Crystal; Case; Method; Remark; Integrated IR absorption intensity per cell, polarised along the surface normal [km/mol]
α-cristobalite SiO2(101) with a single-silanol density of 4.9 nm⁻²; "band of the rock of CH3 bonded to C (mixed with the twist of CH2 bonded to C and Zn; the higher in wavenumber of 2 such; one mode per cell) at the reacting site after the step O-SiMe3* + ZnEt2 → O-ZnEt* + SiMe3Et (earlier: SiMe3(NMe2) binds at O-H and loses NMe2 as HNMe2), 1.6 nm² cell"; r2SCAN+rVV10; "not checked against measurements; the product may have lower forms"; 0.1
amorphous InGaZnO4 surface carrying 6.9 × 10¹⁴ OH/cm²; "band of the bend of OH bonded to Al and In (the higher in wavenumber of 2 such; one mode per cell) at the reacting site after the step O-AlCl2* + H2O → O-AlCl(OH)* + HCl (earlier: AlCl3 monomer binds at O-H and loses Cl as HCl), 1.2 nm² cell"; r2SCAN+rVV10; "not checked against measurements; one small patch, and a learned potential made the glass; noisy force constants; the product may have lower forms"; 6.0
β-Si3N4(0001) with 6.0 NH2/nm² and 6.0 NH/nm²; "band of the bend of NH bonded to two Si (the lower in wavenumber of 2 such; 3 modes per cell) at the reacting site before the step N-H* + HfI4 → N-HfI3* + HI, 1.5 nm² cell"; rev-vdW-DF2; not checked against measurements; 0.4
H–Si(110) (one Si–H bond per surface Si); band of the symmetric Si-C stretch of CH3 bonded to Si (one mode per cell) at the reacting site after the step Si-H* + SiMe3(NMe2) → Si-SiMe3* + HNMe2, 1.3 nm² cell; rev-vdW-DF2; "not checked against measurements; the product may have lower forms"; 5.6
clean Ru(0001); band of the C-H stretch of CH bonded to two C and Ru (4 modes per cell) at the reacting site before the step C5H5* + H* → CpH (earlier: CpH dissociates at a bond to H), 1.0 nm² cell; GGA-PBEsol; not checked against measurements; 0.0